Simulation summary

## CIPS (CuInP2S6) in Cc
r²SCAN, averaged at 300 K, over all directions results
mean hole mass: 1.09 mₑ

## Y₂Ti₃O₉ in Pnma, no. 62
r²SCAN results
density: 4.71 g/cm³
energy above competing phases: 52 meV/atom
cohesive energy: 6.95 eV/atom

## Li₁₆Fe₈GaB₇O₃₂ in C2, no. 5
HSE06 results
calculated band gap: 4.25 eV

## Gd₂V₂O₇ in P1̄, no. 2
r²SCAN+U results
remark: the magnetic order is undecided
net moment: 0.82 μB per atom

## rocksalt magnesium oxide
the study of doping limits (r²SCAN, against HSE06's band edges) results
p-type doping limit above the valence-band top: 0.11 eV
n-type doping limit below the conduction-band bottom: 0.57 eV
lower doping limit: 0.11 eV

## Co₃Ta₄Se₁₂ in P1̄, no. 2
r²SCAN+rVV10 results
density: 7.64 g/cm³
energy above competing phases: -8 meV/atom
cohesive energy: 4.99 eV/atom

## NiCuBi₂(101̄3) surface in P3̄m1, no. 164, spin-restricted
r²SCAN results
work function: 4.04 eV

## Ba₅Si₈O₂₁ in C2/c, no. 15
r²SCAN results
remark: with most of the surface rearranged
elongation of the equilibrium shape: 1.005
flatness of the equilibrium shape: 1.25
share of the equilibrium shape on its main form of face: 30 %
mean surface energy of the equilibrium shape: 0.96 J/m²
formation energy of a 5 nm particle: -3.065 eV per atom
sphericity of the equilibrium shape: 0.89